{"formula": "the reaction CH3NCCH2* → CH3N* + CH2C* on Al/Ni-terminated NiAl(110)", "xc": "rev-vdW-DF2", "remark": "not checked against measurements", "ΔE_rxn (species adsorbed separately) [eV]": 0.00}
{"formula": "bare Si(001)-2×1 surface", "case": "reaction AsH3(g) → AsH2* + H* (dissociative adsorption; AsH2 goes to the Si atom and H to the P atom) at the two atoms of one dimer (bare Si and bare P), surface cell area 2.36 nm²", "xc": "RPBE//r2SCAN+rVV10", "remark": "not checked against measurements", "ΔE_rxn from the separated reactants to the product [eV]": -1.13}
{"formula": "Cu2O(100) with 5.6×10¹⁴ cm⁻² bridging OH (copper native oxide model)", "case": "reaction MoOCl4 → MoOCl3* + Cl*, 1.43 nm² surface unit cell", "xc": "HSE06-D3(BJ)//r2SCAN+rVV10", "remark": "not checked against measurements", "adsorbed-product state energy with respect to the isolated reactants [eV]": -2.25}
{"formula": "the reaction H2O* + I* → HI* + OH* on Al/Sc-terminated Al3Sc(111)", "xc": "optB88-vdW//rev-vdW-DF2", "remark": "not checked against measurements", "ΔE_rxn (species adsorbed separately) [eV]": 0.59}
{"formula": "CCHCHCHCCHO* + O* → CCCHCHCCHO* + OH* on Mo(111)", "xc": "RPBE//rev-vdW-DF2", "remark": "not checked against measurements", "ΔE_rxn (species adsorbed separately) [eV]": -0.17}
{"formula": "the reaction CH3CHO* → CH3CO* + H* on W(110)", "xc": "RPBE//rev-vdW-DF2", "remark": "not checked against measurements", "ΔE_rxn (species adsorbed separately) [eV]": -0.66}
{"formula": "hydroxylated (101) face of α-cristobalite (SiO2) bearing 4.9 Q³ silanols per nm²", "case": "etch step (*O)3Sn(OH) + HF(g) → (*O)3SnF + H2O(g) (HF replacing OH; Sn in place of the reacting Si atom), 1.63 nm² supercell", "xc": "HSE06-D3(BJ)//r2SCAN+rVV10", "remark": "not checked against measurements", "overall reaction energy (isolated reactants to isolated products) [eV]": -0.09, "reaction energy from separated reactants to adsorbed products [eV]": -0.79, "E_des of the gaseous product [eV]": 0.70}
{"formula": "the reaction CH2C(O)O* → CH2* + CO2* on Cu(111)", "xc": "optB88-vdW//rev-vdW-DF2", "remark": "not checked against measurements", "ΔE_rxn (species adsorbed separately) [eV]": 0.58}
{"formula": "bare GaN(10-10)", "case": "etch step *NH2 + *NH → *N + NH3(g) (NH3 forming from NH2 and a neighbouring NH; once the site has reacted with 3 HCl), 0.99 nm² cell", "xc": "rev-vdW-DF2//r2SCAN+rVV10", "remark": "not checked against measurements; may include halogens' moves to other cations; other bonds change too; the initial surface may have a lower form", "reaction energy (to the separated products, at the best site found) [eV]": 2.87}
{"formula": "Ir(111) with its terrace covered by 3.9 F per nm²", "case": "etch step *IrF3 + *F → IrF4(g) (the Ir is an adatom, and takes F from the terrace), surface unit cell of 1.02 nm²", "xc": "rev-vdW-DF2//r2SCAN+rVV10", "remark": "not checked against measurements; the open-shell product is less sure", "ΔE_rxn (to separated products) [eV]": 2.83, "energy change on desorption of the gaseous product [eV]": 2.29, "product desorption energy, starting from its lowest-energy adsorption mode found [eV]": 2.37}
{"formula": "(0001) surface of wurtzite CoO bearing 5.7 bridging OH groups per square nanometre, representing cobalt native oxide", "case": "reaction HfCl4 → HfCl3* + Cl* at a full inhibitor layer of acetic acid (bound by AcOH + OH* → C2H3O2* + H2O; 5.7 per nm²), 1.40 nm² surface unit cell", "xc": "rev-vdW-DF2//r2SCAN+rVV10", "remark": "not checked against measurements; in the adsorbed product the ligand only bridges to the surface; this method nearly closes the oxide's gap", "adsorbed-product state energy with respect to the isolated reactants [eV]": 0.79}
{"formula": "clean Si(001)-2×1, with its top layer of Ge", "case": "reaction In (second layer) + Ge (top layer) → In (top layer) + Ge (second layer) (direct exchange between the top two layers; the two bonded atoms swap places directly, with no adatom or vacancy to help), 2.36 nm² cell", "xc": "HSE06-D3(BJ)//r2SCAN+rVV10", "remark": "not checked against measurements; its electronic state is in doubt", "reaction energy [eV]": -0.72}